DFT results

## Pd3Zn4 (space group R-3m)
derived from the RPA on formation and cohesion (on PBEsol's orbitals) results
compound formation energy per zinc atom in the random phase approximation: -0.89 eV

## B2 ScZn (space group Pm-3m)
derived from the RPA on formation and cohesion (on PBEsol's orbitals) results
compound formation energy per zinc atom in the random phase approximation: -0.80 eV